First-principles data

Q: What does rev-vdW-DF2 give for atomic F on the stepped Rh(211) surface (the most weakly bound atom of an adsorbed layer of 5.6 F atoms/nm² (4 per cell), with the others left on the surface, most stable site)?
A: The signed vertical distance of F above the clean slab's top atoms is 0.97 Å, the distance from the fluorine atom to its nearest rhodium neighbor is 2.14 Å, the minimum separation between this F and the remaining F adatoms is 3.16 Å and the Bader charge of the fluorine atom is -0.58 e.

Q: What does rev-vdW-DF2 give for a subsurface F interstitial in CoSi₂(110) (Co/Si termination) (F areal density 1.2 nm⁻², energetically preferred site in the top 2.15 Å of the solid)?
A: The signed vertical distance of F above the clean slab's top atoms is -1.88 Å, the distance from the fluorine atom to its nearest silicon neighbor is 1.83 Å, the distance from the fluorine atom to its nearest cobalt neighbor is 1.92 Å and the Bader charge of the fluorine atom is -0.94 e.